DFT results

We ran r2SCAN meta-GGA on Zr₄O (Pm3̄m, cubic) and found that its K_0 is 131 GPa. We ran r2SCAN meta-GGA on C15 LaNi₂ and found that its K_0 is 110 GPa. We ran r2SCAN+rVV10 on dibromodichlorosilane (SiBr₂Cl₂) (C2/c, monoclinic) and found that its K_0 is 7 GPa. When Sr₄Ti₃O₁₀ (I4/mmm, tetragonal) is calculated with r2SCAN+rVV10, the K_0 is 167 GPa. We ran r2SCAN meta-GGA on Ho₂TeS₂ (P3̄m1, trigonal) and found that its K_0 is 68 GPa. When Sc31ZrAg32 (Im-3m) is calculated with DFT (PBEsol), the K_0 is 93 GPa. When Dy2InTe (Cmcm) is calculated with r2SCAN meta-GGA, the K_0 is 66 GPa. We ran r2SCAN meta-GGA on Pd₃S (Cmcm, orthorhombic) and found that its K_0 is 126 GPa.